First-principles data

We ran rev-vdW-DF2 on Mo3S2Se4 [Cm] (+2.25% biaxial strain in the (001) plane) and found that its strain energy is 6.559 meV/atom and its mean biaxial stress (tension positive) is 2.405 GPa.